DFT results

crystal & space group & functional & result \\
\hline
scheelite-type BaWO4 & I41/a & r2SCAN meta-GGA & Poisson's ratio (polycrystalline average) 0.319; elastic tensor component C$_{11}$ 99.1 GPa; elastic tensor component C$_{12}$ 57.8 GPa; elastic tensor component C$_{13}$ 44.5 GPa; elastic tensor component C$_{33}$ 85.6 GPa; elastic tensor component C$_{66}$ 36.0 GPa \\
cubic perovskite SrGeO$_3$ & - & r2SCAN meta-GGA & Poisson's ratio (polycrystalline average) 0.213; elastic tensor component C$_{11}$ 336 GPa; elastic tensor component C$_{12}$ 120 GPa; elastic tensor component C$_{13}$ 120 GPa; elastic tensor component C$_{33}$ 336 GPa; elastic tensor component C$_{44}$ 159 GPa \\